| Compound | Space group | Method | VB spin splitting [meV] | CB spin splitting [meV] |
|---|---|---|---|---|
| Ca5Ga6O14 | No. 36 | r²SCAN with spin–orbit coupling | 0.00 | 0.00 |